With r²SCAN, we obtain for H at an interstitial site paired with a B atom occupying a Si lattice site (H_i–B_Si) in hafnon (HfSiO4) (charge 0, C1 symmetry, atom: the defect's H, with 1 O and 1 Hf as neighbours) an O–H–Hf bond angle of 53 °, a H···A distance (A = nearest acceptor faced by O–H, here O) of 2.18 Å, an oxygen–oxygen distance from the donor to the closest acceptor that its O–H bond points towards of 2.77 Å and a ∠O–H···O (nearest acceptor faced by O–H) of 117 °.

Calculations on H at an interstitial site paired with a Zr atom occupying a Hf lattice site (H_i–Zr_Hf) in m-HfO2 (charge +1, C1 symmetry, atom: the defect's H, with 1 O and 1 Hf as neighbours) with r²SCAN yield an O–H–Hf bond angle of 68 °, a H···A distance (A = nearest acceptor faced by O–H, here O) of 1.93 Å, an oxygen–oxygen distance from the donor to the closest acceptor that its O–H bond points towards of 2.6 Å and a ∠O–H···O (nearest acceptor faced by O–H) of 124 °.